Within PBE, a neutral Al vacancy (site 1 of 2) in InGaAlN3 [P3m1] (36-atom cell, from the pure elements) (remark: doubtful) is found to have a formation energy of 8.16 eV.

Neutral interstitial Mg (Mg_i) in double perovskite barium magnesium tungstate (30-atom cell, from the pure elements) was studied in r2SCAN (remark: doubtful: it includes the strain energy of another functional's geometry), where its formation energy equals 4.15 eV.

A neutral vacant Ta site (Va_Ta) in MoTaSSe3 [P3m1] (24-atom cell, from the pure elements) was studied in LDA (remark: doubtful: it includes the strain energy of another functional's geometry), where its formation energy equals 4.00 eV.

A neutral vacant O site (Va_O) (3-fold site) in Zn2Na2O3 [P21/c] (28-atom cell, from the pure elements) was studied in r2SCAN, where its formation energy equals 4.03 eV.

A neutral Na vacancy in rock-salt NaCl [Fm-3m] (54-atom cell, Cl-rich) was studied in PET-OMat-S (machine-learned potential), where its formation energy equals -1.16 eV.

A neutral vacant Al site (Va_Al) (site 1 of 3) in Al3YO6 [R3] (40-atom cell, from the pure elements) was studied in LDA, where its formation energy equals 12.33 eV.

Within PBEsol, a neutral vacant Al site (Va_Al) in AlGaInSb3 [Imm2] (under +2% of biaxial strain in the (100) plane ({100} on the underlying tetragonal axes), 30-atom cell, from the pure elements) (remark: doubtful) is found to have a formation energy of 2.37 eV.

A neutral vacant O site (Va_O) in rock-salt cadmium(II) oxide (32-atom cell, Cd-rich) was studied in PBE (remark: doubtful), where its formation energy equals 0.53 eV.

Within r2SCAN, a neutral vacant Sc site (Va_Sc) (site 1 of 2) in Sc2GaLaO6 [R3] (40-atom cell, from the pure elements) (remark: doubtful: it includes the strain energy of another functional's geometry) is found to have a formation energy of 13.14 eV.

A neutral vacant N site (Va_N) (site 3 of 8) in ordered Ga0.5Al0.5N [Pm] (32-atom cell, from the pure elements) was studied in PBE+D3(BJ) (remark: doubtful: it includes the strain energy of another functional's geometry), where its formation energy equals 3.52 eV.

A neutral vacant Al site (Va_Al) in AlScB2N4 [Pm] (32-atom cell, from the pure elements) was studied in PBE (remark: doubtful: it includes the strain energy of another functional's geometry), where its formation energy equals 5.84 eV.

Within PBEsol, neutral Cd on the Hg site (Cd_Hg) in ordered Cd0.75Hg0.25Te [Pm] (32-atom cell, from the pure elements) is found to have a formation energy of -0.50 eV.

Within PET-OMat-S (machine-learned potential), a neutral Cu interstitial in KCuO [I4/mmm] (36-atom cell, from the pure elements) is found to have a formation energy of 2.02 eV.

A neutral vacant Ge site (Va_Ge) (site 10 of 10) in SnGe10Si [Pm] (24-atom cell, from the pure elements) was studied in PBEsol (remark: doubtful: it includes the strain energy of another functional's geometry), where its formation energy equals 1.39 eV.

Neutral Ge on the Te site (Ge_Te) in a sheet of Ge4S2SeTe (32-atom cell, from the pure elements) was studied in WC (remark: doubtful: it includes the strain energy of another functional's geometry), where its formation energy equals 1.68 eV.

Within PBEsol, neutral interstitial N (N_i) in ordered W0.125Mo0.875N [Pmm2] (32-atom cell, from the pure elements) is found to have a formation energy of 3.11 eV.

Within BLYP, neutral Al on the C site (Al_C) (6-fold site) in rhombohedral aluminium carbide [R-3m] (under -1.5% of biaxial strain in the (0001) plane, 28-atom cell, C-rich) (remark: doubtful: it includes the strain energy of another functional's geometry) is found to have a formation energy of 6.74 eV.

Within r2SCAN, a neutral O interstitial in NaLi3S2 [Fd-3m] (24-atom cell, from the pure elements) is found to have a formation energy of 0.60 eV.

Within LDA, a neutral vacant S site (Va_S) (site 2 of 3) in ordered CdS0.875Se0.125 [Cmmm] (32-atom cell, from the pure elements) (remark: doubtful: it includes the strain energy of another functional's geometry) is found to have a formation energy of 2.09 eV.

Within PET-OMAD-S (machine-learned potential), a neutral C interstitial in LuRu3C [Cmmm] (under +2.4% of biaxial strain in the (110) plane (on the ordered crystal's own axes), 30-atom cell, from the pure elements) is found to have a formation energy of 0.52 eV.

A neutral Ti vacancy in HfTiN2 [P4/mmm] (32-atom cell, from the pure elements) was studied in BLYP (remark: doubtful: it includes the strain energy of another functional's geometry), where its formation energy equals 1.58 eV.

Within PBE, a neutral In-on-Al antisite (site 1 of 2) in In2GaAl2N5 [R3m] (30-atom cell, from the pure elements) (remark: doubtful: it includes the strain energy of another functional's geometry) is found to have a formation energy of 2.92 eV.

A neutral interstitial Cu atom (Cu_i) in fluorite cadmium(II) fluoride (24-atom cell, F-rich) was studied in WC (remark: doubtful: it includes the strain energy of another functional's geometry), where its formation energy equals 2.58 eV.

Within LDA, a neutral vacant vanadium site (Va_V) in VTiS4 [P-3m1] (under -2.4% of biaxial strain in the (0001) plane, 24-atom cell, from the pure elements) (remark: doubtful: it includes the strain energy of another functional's geometry) is found to have a formation energy of 5.02 eV.

A neutral Sb vacancy in zinc-blende GaSb [F-43m] (32-atom cell, Ga-rich) was studied in PBEsol (remark: doubtful), where its formation energy equals 2.43 eV.

Neutral Ga on the Al site (Ga_Al) (next to 1 As and 3 P) in Al2GaPAs2 [P3m1] (24-atom cell, from the pure elements) was studied in PET-MAD-S 1.6 (machine-learned potential), where its formation energy equals 0.42 eV.

Within PBEsol, a neutral O vacancy (site 2 of 3) in Mg2ZnO3 [Cc] (36-atom cell, from the pure elements) is found to have a formation energy of 5.45 eV.

Within PBEsol, a neutral vacant Si site (Va_Si) (site 12 of 15) in ordered Ge0.0625Si0.9375 [Cm] (48-atom cell, Si-rich) (remark: doubtful) is found to have a formation energy of 2.66 eV.

Within AM05, a neutral Nb-on-P antisite in NbP [I41md] (under +1% of biaxial strain in the (001) plane, 36-atom cell, P-rich) (remark: doubtful: it includes the strain energy of another functional's geometry) is found to have a formation energy of 6.75 eV.

Within PBEsol, a neutral vacant Zn site (Va_Zn) in ordered Mg0.5Zn0.5O [P3m1] (36-atom cell, from the pure elements) is found to have a formation energy of 5.78 eV.

A neutral N vacancy in ZrTiN2 [P3m1] (36-atom cell, from the pure elements) was studied in r2SCAN, where its formation energy equals 3.31 eV.

A neutral S vacancy in wurtzite CdS [P63mc] (36-atom cell, Cd-rich) was studied in PBE (remark: doubtful: it includes the strain energy of another functional's geometry), where its formation energy equals 1.00 eV.